DFT results

Task: estimate the PBEsol+D3 result for GaB4As3PSb in P1, #1 (-1.6% strain applied along the [100] axis).
Answer: calculated bandgap energy 0.91 eV

Q: What does HSE give for RbCN in Pmmn, #59?
A: The calculated bandgap energy is 6.92 eV.

Q: What does v2-sregTM give for Mg6GeO8 in Fm-3m, #225 (at a pressure of 12 GPa)?
A: The calculated bandgap energy is 5.07 eV.

Q: What does r²SCAN give for LiCuInAlTe4 in I-4, #82 (+2% strain applied along the [110] axis)?
A: The calculated bandgap energy is 1.51 eV.

Task: estimate the HSE result for Rb2Te in P4/nmm, #129.
Answer: calculated bandgap energy 2.38 eV
Experiment gives Rb2Te (phase not stated) a band gap of 3.3 eV.

Task: estimate the r²SCAN result for CuTi2Sb3 in P-4m2.
Answer: calculated bandgap energy 0.00 eV

Task: estimate the HSE result for Mg5S4Se in R3m.
Answer: calculated bandgap energy 3.73 eV

Task: estimate the HSEsol result for Ta2TiNi in P4mm, #99.
Answer: calculated bandgap energy 0.00 eV

Task: estimate the HSE result for AlB4N5 in Imm2, #44 (under biaxial strain of +2% in the (001) plane, other dimensions fixed).
Answer: calculated bandgap energy 4.57 eV

Q: What does PBEsol+DMFT give for MnFe3 in Pm-3n, #223?
A: The calculated bandgap energy is 0.00 eV.

Task: estimate the r²SCAN+D3(BJ) result for YScLu4Ta2O14 in C2/m, #12.
Answer: calculated bandgap energy 3.61 eV

Q: What does SOGGA11-X give for Ba2AsP7 in P1, #1?
A: The calculated bandgap energy is 2.71 eV.

Q: What does HSE give for Ba2SrIn2AsP3 in Cm, #8?
A: The calculated bandgap energy is 0.90 eV.

Q: What does r²SCAN+D3(BJ) give for HfSn3SSe7 in P3m1, #156 (under biaxial strain of +2.4% in the (0001) plane, other dimensions fixed)?
A: The calculated bandgap energy is 0.85 eV.

Q: What does r²SCAN give for Sc3Ru2In3 in P-62m, #189?
A: The calculated bandgap energy is 0.00 eV.

Q: What does r²SCAN give for ZnCd4SSe4 in Imm2, #44 (sheared by +1.5% between the [100] and [010] axes)?
A: The calculated bandgap energy is 1.15 eV.

Q: What does r²SCAN+D4 give for Al3Ga5C2O8 in P1, #1?
A: The calculated bandgap energy is 3.64 eV.

Q: What does DD-PBE0 give for CaZn3S2Se2 in Amm2?
A: The calculated bandgap energy is 2.37 eV.

Task: estimate the GGA-PBEsol result for ThOsH6 in R-3m (+1% biaxial strain in the (10-10) plane).
Answer: calculated bandgap energy 1.96 eV

Task: estimate the HSE result for HfNbAg in P4/nmm.
Answer: calculated bandgap energy 0.00 eV

Task: estimate the MS1 result for BaSr2ZrAl2O9 in P-3m1, #164 ((0001) plane strained biaxially by +0.5%).
Answer: calculated bandgap energy 0.00 eV

Task: estimate the r²SCAN result for HgZn3S2Se2 in Amm2, #38.
Answer: calculated bandgap energy 1.01 eV

Q: What does r²SCAN give for Cs4ZnP2 in R-3m, #166 ((0001) plane strained biaxially by +1.6%)?
A: The calculated bandgap energy is 1.10 eV.

Task: estimate the r²SCANh result for AgCu2PS4 in Pmn21.
Answer: calculated bandgap energy 2.26 eV